First-principles data

optB88-vdW//rev-vdW-DF2 predicts that the surface reaction RuOF4(ads) + B(ads) → RuOF3(ads) + BF(ads) on Ru(0001) (remark: the same calculation in rev-vdW-DF2 missed its lab check; a lower path, on which other bonds change too, may exist) has an E_act vs. separately adsorbed reactants of 1.00 eV. rev-vdW-DF2 predicts that the surface reaction IrH(CO)3(ads) + H(ads) → Ir(CO)3(ads) + H2(ads) on Ir(111) (remark: this method missed its lab check; a lower path, on which other bonds change too, may exist) has an E_act vs. separately adsorbed reactants of 0.98 eV. optB88-vdW//rev-vdW-DF2 predicts that the reaction MoCl5* + SiCl3* → MoCl4* + SiCl4* on Si-terminated tetragonal MoSi2(112) (remark: the same calculation in rev-vdW-DF2 missed its lab check; a lower path, on which other bonds change too, may exist; further bonds break past the saddle) has an E_act vs. separately adsorbed reactants of 1.41 eV. rev-vdW-DF2 gives Al(CH3CH(CH2)CH3)* + H* → Al* + CH3CH(CH3)CH3* on Al/Sc-terminated Al3Sc(111) (remark: this method missed its lab check) an E_act vs. separately adsorbed reactants of 1.96 eV. rev-vdW-DF2 predicts that the reaction MoF6* + H* → MoF5* + HF* on Si-terminated Mo5Si3(110) (remark: this method missed its lab check; a much lower path may exist; DFT didn't follow the whole path) has an E_act vs. separately adsorbed reactants of 1.65 eV. r2SCAN+rVV10//rev-vdW-DF2 predicts that the surface step Mo(CH2CHCHCH2)* + O* → Mo* + CH2CHCH(CH2)O* on the Mo(110) surface (remark: the same calculation in rev-vdW-DF2 missed its lab check; the path may rise further; a much lower path may exist; only an estimate, as no saddle converged) has an E_act vs. separately adsorbed reactants of 3.11 eV. RPBE//rev-vdW-DF2 gives the reaction of an adsorbed chlorine atom with Si2H6* to produce surface-bound SiH3SiH2 and HCl species on the Si-terminated C49-TiSi2(021) facet (unit cell with a < c < b) (remark: DFT didn't follow the whole path) an E_act vs. separately adsorbed reactants of 0.86 eV. rev-vdW-DF2 predicts that the surface reaction C2H4(ads) + O(ads) → CH2CH(ads) + OH(ads) on Cu(111) (remark: this method missed its lab check) has an E_act vs. separately adsorbed reactants of 1.00 eV. rev-vdW-DF2 predicts that the reaction Ta(NH)I* + H* → Ta(NH)* + HI* on N-terminated ε-TaN(10-11) (remark: this method missed its lab check; only an estimate, as no saddle converged; the top lies below the separated reactants or products) has an E_act vs. separately adsorbed reactants of 2.23 eV. RPBE//rev-vdW-DF2 gives the conversion of RhCl(CO)2* + SiH3* to Rh(CO)2* + SiH3Cl* on the Si-terminated (011) slab of RhSi in the MnP structure (unit cell with b < a < c) (remark: further bonds break past the saddle) an E_act vs. separately adsorbed reactants of 0.53 eV. rev-vdW-DF2 gives the reaction Ta(CH3O)5* + H* → Ta(CH3O)4* + CH3OH* on Si-terminated TaSi2(10-12) (remark: this method missed its lab check; the saddle is only one stage's, and another may be higher; DFT didn't follow the whole path) an E_act vs. separately adsorbed reactants of 1.60 eV. rev-vdW-DF2 predicts that the surface reaction AlH(CH3)2* + TaCl5* ⟶ AlH(CH3)2Cl* + TaCl4* on the Al-terminated Al3Ta(110) slab (remark: this method missed its lab check) has an E_act vs. separately adsorbed reactants of 0.46 eV. RPBE//rev-vdW-DF2 gives the reaction HCl* + O* → OH* + Cl* on Si-terminated NiSi2(111) (remark: the path may rise further; only an estimate, as no saddle converged) an E_act vs. separately adsorbed reactants of 0.19 eV. rev-vdW-DF2 gives the reaction of adsorbed AlI with adsorbed H to give adsorbed Al and adsorbed HI on the Al/Ir-terminated (110) surface of IrAl (remark: this method missed its lab check; probably too high; only an estimate, as no saddle converged) an E_act vs. separately adsorbed reactants of 2.50 eV. RPBE//rev-vdW-DF2 predicts that the reaction of Co(tmeda)Cl2* with Al(CH3)2* to form Co(tmeda)Cl* and Al(CH3)2Cl* on Al/Co-terminated CoAl(110) (tmeda: tetramethylethylenediamine) (remark: may include the slab's own magnetism; only an estimate, as no saddle converged) has an E_act vs. separately adsorbed reactants of 0.52 eV. optB88-vdW//rev-vdW-DF2 gives the reaction MoF5* + Si* → MoF4* + SiF* on Si-terminated Mo3Si(110) (remark: the same calculation in rev-vdW-DF2 missed its lab check; the path may rise further; only an estimate, as no saddle converged) an E_act vs. separately adsorbed reactants of 0.69 eV. RPBE//rev-vdW-DF2 gives the step Si3H8* + F* → SiH3SiH2SiH2* + HF* on the Ru/Si-terminated (110) facet of RuSi in the CsCl structure (remark: an adsorbate has partly split; a lower minimum lies just before the saddle) an E_act vs. separately adsorbed reactants of 1.39 eV. RPBE//rev-vdW-DF2 predicts that the reaction Al(CH3)3* + RuF5* → Al(CH3)3F* + RuF4* on Al-terminated RuAl(100) (remark: a lower minimum lies just before the saddle; DFT didn't follow the whole path) has an E_act vs. separately adsorbed reactants of 0.25 eV. r2SCAN+rVV10//rev-vdW-DF2 gives the surface reaction between RhF6* and BH2* giving RhF5* and BH2F* on rhodium (111) (remark: the same calculation in rev-vdW-DF2 missed its lab check; the energy of spin polarization is rev-vdW-DF2's; the slab's lower magnetic state isn't used; further bonds break past the saddle) an E_act vs. separately adsorbed reactants of 0.42 eV. rev-vdW-DF2 gives the reaction Ti(CH3CH(CH3)O)3(NH)* + H* → Ti(CH3CH(CH3)O)2(NH)* + CH3CH(CH3)OH* on N/Ti-terminated TiN(100) (remark: this method missed its lab check; the saddle is only one stage's, and another may be higher; DFT didn't follow the whole path) an E_act vs. separately adsorbed reactants of 1.27 eV. optB88-vdW//rev-vdW-DF2 predicts that the conversion of Al(N(CH3)2)2* and RhCl3* into Al(N(CH3)2)2Cl* and RhCl2* on aluminum/rhodium-terminated RhAl(110) (remark: the same calculation in rev-vdW-DF2 missed its lab check; the path may rise further; only an estimate, as no saddle converged) has an E_act vs. separately adsorbed reactants of 0.21 eV. optB88-vdW//rev-vdW-DF2 gives the reaction Ti(N(CH3)2)2Cl2* + H* → Ti(N(CH3)2)Cl2* + HN(CH3)2* on Al-terminated Al3Ti(110) (remark: the same calculation in rev-vdW-DF2 missed its lab check) an E_act vs. separately adsorbed reactants of 1.33 eV. RPBE//rev-vdW-DF2 gives the reaction WCl6* + Si* → WCl5* + SiCl* on Si-terminated tetragonal WSi2(112) an E_act vs. separately adsorbed reactants of 0.72 eV. RPBE//rev-vdW-DF2 predicts that the reaction WF* + H* → W* + HF* on W(110) (remark: probably too high; only an estimate, as no saddle converged; the top lies below the separated reactants or products) has an E_act vs. separately adsorbed reactants of 2.21 eV. r2SCAN+rVV10//rev-vdW-DF2 gives the reaction Me-amd* + H2O* → HMe-amd* + OH* on Ni(111) (HMe-amd: N,N'-dimethylacetamidine, Me-amd: N,N'-dimethylacetamidinate) (remark: the same calculation in rev-vdW-DF2 missed its lab check) an E_act vs. separately adsorbed reactants of 0.37 eV. optB88-vdW//rev-vdW-DF2 gives the surface reaction CCHCHCHCO(ads) + O(ads) → CCHCCHCO(ads) + OH(ads) on Co(0001) (remark: the same calculation in rev-vdW-DF2 missed its lab check) an E_act vs. separately adsorbed reactants of 1.48 eV.